Zr2SnGeTe2 in P-4m2 by DFT-r2SCAN => Te-5p N(E_F) per eV per Te atom 0.041
monoclinic intermetallic Ba3Ir2Ga in P21/c, #14 by DFT-r2SCAN => Ba-5d N(E_F) per eV per Ba atom 0.36, Ir-5d N(E_F) per eV per Ir atom 0.38, Ga-4s N(E_F) per eV per Ga atom 0.035, Ga-4p N(E_F) per eV per Ga atom 0.55
monoclinic magnesium titanium tantalum nitride Mg3Ti2TaN6 in C2/m, #12 by DFT-r2SCAN => Ti-3d N(E_F) per eV per Ti atom 0.70, Ta-5d N(E_F) per eV per Ta atom 0.46, N-2p N(E_F) per eV per N atom 0.083
orthorhombic intermetallic Sc2Pt in Pnma, #62 by DFT-r2SCAN => Sc-3d N(E_F) per eV per Sc atom 1.03, Pt-5d N(E_F) per eV per Pt atom 0.11
monoclinic scandium indium oxide Sc3InO in Cm, #8 by DFT-r2SCAN => Sc-3d N(E_F) per eV per Sc atom 0.72, In-5s N(E_F) per eV per In atom 0.011, In-5p N(E_F) per eV per In atom 0.15, O-2p N(E_F) per eV per O atom 0.036
monoclinic intermetallic Mg3Ag4Zn2 in C2/m, #12 by DFT-r2SCAN => Ag-4d N(E_F) per eV per Ag atom 0.026, Zn-3d N(E_F) per eV per Zn atom 0.004
orthorhombic ordered CaGa1.5Al2.5 in Ibam, #72 by DFT-r2SCAN => Ca-3d N(E_F) per eV per Ca atom 0.16, Ga-4s N(E_F) per eV per Ga atom 0.060, Ga-4p N(E_F) per eV per Ga atom 0.16, Al-3p N(E_F) per eV per Al atom 0.15
SrPd4Au8 in I4/mmm by DFT-r2SCAN => Sr-4d N(E_F) per eV per Sr atom 0.20, Pd-4d N(E_F) per eV per Pd atom 0.36, Au-5d N(E_F) per eV per Au atom 0.10